According to r2SCAN, Fe2Co5AlB2 in P4/mbm has a free-carrier plasma frequency of 2.76 eV, a √⟨v_F²⟩ of 3.13 ×10⁵ m/s, a ρλ of 22.3 ×10⁻¹⁶ Ω m², a lowest Drude plasma frequency of 2.51 eV, an ω_p,max of 3.20 eV and a product of resistivity and electron mean free path along the most favourable axis of 16.1 ×10⁻¹⁶ Ω m².
According to r2SCAN, orthorhombic LaYCu₁₀ in Pmmm has a free-carrier plasma frequency of 4.89 eV, a √⟨v_F²⟩ of 5.05 ×10⁵ m/s, a ρλ of 11.5 ×10⁻¹⁶ Ω m², a lowest Drude plasma frequency of 3.82 eV, an ω_p,max of 6.51 eV and a product of resistivity and electron mean free path along the most favourable axis of 7.35 ×10⁻¹⁶ Ω m².
According to r2SCAN, monoclinic K₃Y₂HfS₆ in C2/m has a free-carrier plasma frequency of 2.07 eV, a √⟨v_F²⟩ of 3.34 ×10⁵ m/s, a ρλ of 41.5 ×10⁻¹⁶ Ω m², a lowest Drude plasma frequency of 1.25 eV, an ω_p,max of 2.37 eV and a product of resistivity and electron mean free path along the most favourable axis of 32.1 ×10⁻¹⁶ Ω m².
According to r2SCAN, orthorhombic La₄Co₂Cu in Cmcm has a free-carrier plasma frequency of 2.56 eV, a √⟨v_F²⟩ of 2.82 ×10⁵ m/s, a ρλ of 22.9 ×10⁻¹⁶ Ω m², a lowest Drude plasma frequency of 2.29 eV, an ω_p,max of 2.94 eV and a product of resistivity and electron mean free path along the most favourable axis of 18.6 ×10⁻¹⁶ Ω m².
According to r2SCAN, Pd8PtBi2 in Immm has a free-carrier plasma frequency of 3.56 eV, a √⟨v_F²⟩ of 3.60 ×10⁵ m/s, a ρλ of 15.9 ×10⁻¹⁶ Ω m², a lowest Drude plasma frequency of 3.30 eV, an ω_p,max of 3.86 eV and a product of resistivity and electron mean free path along the most favourable axis of 13.5 ×10⁻¹⁶ Ω m².
According to r2SCAN, rhombohedral Co₃Cu in R-3m has a free-carrier plasma frequency of 7.11 eV, a √⟨v_F²⟩ of 5.48 ×10⁵ m/s, a ρλ of 6.92 ×10⁻¹⁶ Ω m², a lowest Drude plasma frequency of 6.46 eV, an ω_p,max of 7.42 eV and a product of resistivity and electron mean free path along the most favourable axis of 6.09 ×10⁻¹⁶ Ω m².
According to r2SCAN, monoclinic Ba₈RhCuAu₂ in P2/m has a free-carrier plasma frequency of 1.96 eV, a √⟨v_F²⟩ of 3.39 ×10⁵ m/s, a ρλ of 44.9 ×10⁻¹⁶ Ω m², a lowest Drude plasma frequency of 1.91 eV, an ω_p,max of 2.01 eV and a product of resistivity and electron mean free path along the most favourable axis of 42.8 ×10⁻¹⁶ Ω m².
At the r2SCAN level, monoclinic Ba₂AgAu₂ in C2/m shows a free-carrier plasma frequency of 2.81 eV, a √⟨v_F²⟩ of 4.12 ×10⁵ m/s, a ρλ of 30.2 ×10⁻¹⁶ Ω m², a lowest Drude plasma frequency of 2.39 eV, an ω_p,max of 3.23 eV and a product of resistivity and electron mean free path along the most favourable axis of 25.4 ×10⁻¹⁶ Ω m².
At the r2SCAN level, Ba3Ni4Ge4 in Immm shows a free-carrier plasma frequency of 2.70 eV, a √⟨v_F²⟩ of 3.04 ×10⁵ m/s, a ρλ of 22.4 ×10⁻¹⁶ Ω m², a lowest Drude plasma frequency of 1.98 eV, an ω_p,max of 3.33 eV and a product of resistivity and electron mean free path along the most favourable axis of 15.0 ×10⁻¹⁶ Ω m².
According to r2SCAN, Sc3Zn2Ga in P4/mmm has a free-carrier plasma frequency of 3.65 eV, a √⟨v_F²⟩ of 3.53 ×10⁵ m/s, a ρλ of 15.1 ×10⁻¹⁶ Ω m², a lowest Drude plasma frequency of 3.59 eV, an ω_p,max of 3.68 eV and a product of resistivity and electron mean free path along the most favourable axis of 14.4 ×10⁻¹⁶ Ω m².
According to r2SCAN, hexagonal V₂PdC in P6₃/mmc has a free-carrier plasma frequency of 4.39 eV, a √⟨v_F²⟩ of 3.41 ×10⁵ m/s, a ρλ of 9.26 ×10⁻¹⁶ Ω m², a lowest Drude plasma frequency of 3.53 eV, an ω_p,max of 4.76 eV and a product of resistivity and electron mean free path along the most favourable axis of 7.88 ×10⁻¹⁶ Ω m².
According to r2SCAN, Heusler MgNi2In in Fm-3m has a free-carrier plasma frequency of 6.52 eV, a √⟨v_F²⟩ of 6.44 ×10⁵ m/s and a ρλ of 7.65 ×10⁻¹⁶ Ω m².
According to r2SCAN, CaGa3(BO3)4 in R32 has a free-carrier plasma frequency of 0.60 eV, a √⟨v_F²⟩ of 0.86 ×10⁵ m/s, a ρλ of 132 ×10⁻¹⁶ Ω m², a lowest Drude plasma frequency of 0.34 eV, an ω_p,max of 0.69 eV and a product of resistivity and electron mean free path along the most favourable axis of 100 ×10⁻¹⁶ Ω m².
At the r2SCAN level, La3Au2Ga3 in Cmcm shows a free-carrier plasma frequency of 2.56 eV, a √⟨v_F²⟩ of 2.89 ×10⁵ m/s, a ρλ of 23.5 ×10⁻¹⁶ Ω m², a lowest Drude plasma frequency of 1.99 eV, an ω_p,max of 3.23 eV and a product of resistivity and electron mean free path along the most favourable axis of 16.3 ×10⁻¹⁶ Ω m².
At the r2SCAN level, orthorhombic La₅ScIn₆ in Immm shows a free-carrier plasma frequency of 2.58 eV, a √⟨v_F²⟩ of 3.93 ×10⁵ m/s, a ρλ of 33.7 ×10⁻¹⁶ Ω m², a lowest Drude plasma frequency of 2.21 eV, an ω_p,max of 2.99 eV and a product of resistivity and electron mean free path along the most favourable axis of 25.5 ×10⁻¹⁶ Ω m².
At the r2SCAN+rVV10 level, orthorhombic VOTe in Pmmn shows a free-carrier plasma frequency of 4.28 eV, a √⟨v_F²⟩ of 6.33 ×10⁵ m/s, a ρλ of 20.5 ×10⁻¹⁶ Ω m², a lowest Drude plasma frequency of 1.27 eV, an ω_p,max of 6.71 eV and a product of resistivity and electron mean free path along the most favourable axis of 9.98 ×10⁻¹⁶ Ω m².